Q: What does DFT (PBEsol) give for B substituting for C (site 2 of 4) in Nb2W5C7 in P-6m2 (14.3% B)?
A: The density of states N(E) averaged over approximately EF ± 0.4 eV is 0.412 states/eV per atom.

Task: estimate the rVV10 result for a Br_S center (next to 1 Nb and 2 Ta) in TaNb2WS8 in Pmm2, no. 25 (sublattice concentration 1/16).
Answer: ΔE_sub -0.35 eV